{"compound": "N2H4 adsorbed on Mo(321) precovered with 1.2 PhEt per nm²", "system": "1.67 nm² cell, PhEt: ethylbenzene", "method": "rev-vdW-DF2", "minimum bond length from adsorbed-species nitrogen to surface molybdenum [Å]": 2.28, "longest N-H bond length in the adsorbate [Å]": 1.04, "length of the N–N bond in the adsorbed state [Å]": 1.47}